When the (101) surface of Ir-Al compound Ir4Al [I4/m, No. 87] (9.7 Å film) is calculated with optPBE-vdW, the surface energy is 2.73 J/m².

We ran PBEsol on the (001) surface of Ti-Ta-W compound TiTa5W6 [Immm, No. 71] (20.3 Å film) and found that its surface energy is 3.08 J/m².

When the (110) surface of Pd-Zn-Al compound Pd5Zn4Al [P4/mmm, No. 123] (4.4 Å film) is calculated with PBEsol, the surface energy is 1.40 J/m².

When the (001) surface of scandium zinc nitride (Sc2ZnN) [Cmcm, No. 63] (8.8 Å film) is calculated with PET-OMat-S (machine-learned potential), the surface energy is 1.18 J/m².

We ran r2SCAN on the (110) surface of Sr2MgZn [P4/mmm] (8.2 Å film) and found that its surface energy is 0.55 J/m².

When the (0001) surface of rubidium molybdenum selenide (RbMo3Se3) [P63/m, No. 176] (6.7 Å film) is calculated with r2SCAN, the surface energy is 0.88 J/m².

When the (010) surface of Cd5S3SeTe [Imm2] (4.3 Å film) is calculated with PBEsol, the surface energy is 0.30 J/m².

When the (0001) surface of Pt3AuSb8 [R-3] (11.3 Å film) is calculated with r2SCAN, the surface energy is 1.17 J/m².